DFT results

We ran r2SCAN on Vac(Si)× (site 5 of 5) in Sn₃Ge₄Si₅ (Pm) (24-atom supercell, referenced to the pure elements) and found that its formation enthalpy is 1.64 eV. When Hg(Te)× in Hg₂CdSeTe₂ (I4̄m2) (30-atom supercell, referenced to the pure elements) is calculated with WC (remark: doubtful: it includes the strain energy of another functional's geometry), the formation enthalpy is 1.76 eV. We ran r2SCAN on Vac(N)× (next to 4 In) in indium gallium nitride In₄GaN₅ (Imm2) (30-atom supercell, referenced to the pure elements) and found that its formation enthalpy is 1.75 eV. When Pt(Rh)× in intermetallic Y₅Rh₂Pt (Fmmm) (32-atom supercell, referenced to the pure elements) is calculated with PET-MAD-S 1.6 (machine-learned potential) (remark: doubtful: it relaxed to a cell whose proportions differ from the given one's by over 8%), the formation enthalpy is -0.89 eV. When Vac(Au)× in AuLa₂LiO₂Se₂ (P4̄m2) (32-atom supercell, referenced to the pure elements) is calculated with HSE06 (remark: doubtful: it includes the strain energy of another functional's geometry), the formation enthalpy is 0.64 eV. We ran r2SCAN on Vac(In)× (site 5 of 7) in AlIn₇PAs₇ (Pmm2) (32-atom supercell, referenced to the pure elements) (remark: doubtful: it includes the strain energy of another functional's geometry) and found that its formation enthalpy is 4.47 eV. When Vac(In)× (next to 3 As and 1 P) in Ga₂In₂PAs₃ (Pm) (32-atom supercell, referenced to the pure elements) is calculated with SevenNet-l3i5 (machine-learned potential), the formation enthalpy is 1.96 eV. When Vac(Cu)× in potassium copper sulfide KCu₄S₃ (P4/mmm) (32-atom supercell, referenced to the pure elements) is calculated with PBEsol, the formation enthalpy is 0.34 eV. When Vac(Al)× (site 2 of 3) in Al₅P₂Sb₃ (I4̄m2) (50-atom supercell, referenced to the pure elements) is calculated with PET-OMat-S (machine-learned potential), the formation enthalpy is 1.98 eV. When Vac(N)× (next to 2 Mo and 4 Zr) in MoZr₃C₂N₂ (P1) (32-atom supercell, referenced to the pure elements) is calculated with r2SCAN, the formation enthalpy is 2.08 eV. When Ag(Mg)× in intermetallic MgAg₅Zn₂ (I4/mcm) (32-atom supercell, referenced to the pure elements) is calculated with HSE06 (remark: doubtful: it includes the strain energy of another functional's geometry), the formation enthalpy is 0.53 eV. When Vac(Zn)× (site 3 of 7) in Zn₇MgS₅Se₃ (P3m1) (48-atom supercell, referenced to the pure elements) is calculated with PET-OMAD-S (machine-learned potential), the formation enthalpy is 3.71 eV. We ran SOGGA on Vac(In)× in intermetallic La₆In₂Al (P31m) (27-atom supercell, referenced to the pure elements) and found that its formation enthalpy is 1.72 eV. We ran PET-OMAD-S+D3(BJ) (machine-learned potential) on Vac(B)× (site 1 of 3) in AlB₃P₄ (R3m) (32-atom supercell, referenced to the pure elements) and found that its formation enthalpy is 3.03 eV. We ran PBEsol on Vac(Al)× (9-fold site) in intermetallic CaAu₃Al₇ (R3̄c) (44-atom supercell, referenced to the pure elements) and found that its formation enthalpy is 2.15 eV. When a neutral S vacancy (site 2 of 6) in HgZnS2 (Pm) (24-atom cell, from the pure elements) is calculated with WC, the formation enthalpy is 2.16 eV.